When M-type gadolinium orthotantalate is calculated with DFT-r2SCAN, the shear modulus G is 73 GPa and the Young's modulus is 190 GPa.
When rhombohedral RbCrSe2 (R3m) is calculated with r2SCAN+rVV10, the shear modulus G is 31 GPa and the Young's modulus is 77 GPa.
We ran DFT-r2SCAN on Rb2Pd3Se4 (Fddd) and found that its shear modulus G is 9 GPa and its Young's modulus is 25 GPa.
When rhombohedral Cs4KLiGa2F12 (R-3m) is calculated with r2SCAN+rVV10, the shear modulus G is 18 GPa and the Young's modulus is 48 GPa.
When LiMgGaF6 (P42nm) is calculated with r2SCAN+rVV10, the shear modulus G is 47 GPa and the Young's modulus is 121 GPa.
We ran DFT-r2SCAN on tetragonal SrAg4In8 (I4/mmm) and found that its shear modulus G is 17 GPa and its Young's modulus is 48 GPa.
When full-Heusler Co2TiGa is calculated with DFT-r2SCAN, the shear modulus G is 111 GPa and the Young's modulus is 276 GPa.
When Ti3NiZn2 (P4mm) is calculated with DFT-r2SCAN, the shear modulus G is 64 GPa and the Young's modulus is 167 GPa.